First-principles data

At the r2SCAN level, monoclinic ordered Sn0.25Si0.75 [Cm, No. 8] (biaxial ε_∥ = -1.5%, (001) plane) shows an energy relative to the unstrained cell of 5.378 meV/atom and a mean in-plane stress, positive in tension of -2.504 GPa.
At the HSE06 level, tetragonal ordered Mg0.6Cd0.4Se [I-4m2, No. 119] shows a theoretical band gap of 2.46 eV.
At the LDA level, RaAuSeF [P4/nmm] (on the lattice of RaAuSF) (remark: without LO-TO splitting) shows a highest zone-center phonon frequency of 281 cm-1.
According to GFN1-xTB (tight binding), hexagonal titanium sulfide Ti2S [P63/mmc, No. 194] has a lowest optical phonon at the zone centre (negative if imaginary) of 116.5 cm⁻¹.
At the r2SCAN level, monoclinic NaAuGeSe2 [P2/c, No. 13] shows a mean electronic relative permittivity of 8.005 and a long-wavelength refractive index (mean over directions) of 2.829.
According to PBEsol, hexagonal intermetallic Mo2Co3Ni [P-6m2, No. 187] (remark: doubtful) has a volume of 12.1 Å³/atom.
At the PBEsol level, rocksalt ZrC [Fm-3m, No. 225] (biaxial ε_∥ = +3%, (110) plane) (remark: without LO-TO splitting) shows a highest zone-center phonon frequency of 438 cm-1. When unstrained ZrC (Fm-3m) is measured, the zone-centre TO phonon is 13 THz (zone-centre optical mode, TO and LO not distinguished).
At the M11 level, monoclinic Ge4S2SeTe [Cm, No. 8] shows a theoretical smallest direct gap of 4.754 eV.
At the SevenNet-l3i5 (machine-learned potential) level, monoclinic intermetallic Ta2AgPdAl2 [C2/m, No. 12] shows a shear modulus (Hill average) of 62.39 GPa, a Young's modulus (Hill average) of 166.1 GPa, a Poisson's ratio (Hill average) of 0.331, a longitudinal speed of sound in a polycrystal of 4.811 km/s, a transverse speed of sound in a polycrystal of 2.419 km/s and an elastic Debye temperature of 318.2 K.
According to r2SCAN+SOC, orthorhombic intermetallic HfRhPt [Imm2, No. 44] has a density of states within about 0.2 eV of the Fermi level of 0.892 states/eV per atom and a mean Fermi velocity of 2.918 10⁵ m/s.
According to CAM-B3LYP, tetragonal sodium gold hydride Na2AuH5 [I4mm, No. 107] has a theoretical band gap of 4.59 eV.
According to r2SCAN, cubic intermetallic Hf2RuZn [Fm-3m, No. 225] (remark: without LO-TO splitting) has a highest zone-center phonon frequency of 178 cm-1.
At the r2SCAN level, SrAlSi [I41md] (on the lattice of SrGaSi) shows a density of states within about 0.2 eV of the Fermi level of 0.396 states/eV per atom, a Drude plasma energy (mean over directions) of 3.827 eV, a Drude plasma energy (in the basal plane) of 4.005 eV, a Drude plasma energy (along c) of 3.444 eV, a resistivity times mean free path, ρλ (mean over directions) of 19.29 10⁻¹⁶ Ω m² and a resistivity times mean free path, ρλ (in the basal plane) of 18.22 10⁻¹⁶ Ω m².
At the r2SCAN level, monoclinic MgAl2Se2S2 [P2, No. 3] shows a mean electronic relative permittivity of 4.569 and a long-wavelength refractive index (mean over directions) of 2.138.
According to HSE06, orthorhombic BaMgSeS [Pmm2, No. 25] has a theoretical band gap of 3.03 eV.
At the r2SCAN level, rhombohedral Ga4Al3NSb6 [R3m, No. 160] shows a density of states within about 0.4 eV of the Fermi level of 0.078 states/eV per atom.